| Formula | Symmetry | System | Functional | Mean Fermi velocity [×10⁵ m/s] |
|---|---|---|---|---|
| TlPd2 | Pnma | r²SCAN geometry, b < a < c setting | PBEsol | 6.23 |
| Ni6Si2B | P-62m | relaxed using the r2SCAN functional | r2SCAN | 4.20 |
| α-Rh2As | - | relaxed using the r2SCAN functional | r2SCAN | 8.39 |
| In2PdCa | Cmcm | r2SCAN-optimized geometry with lattice parameters a < c < b | r2SCAN with spin–orbit coupling | 7.39 |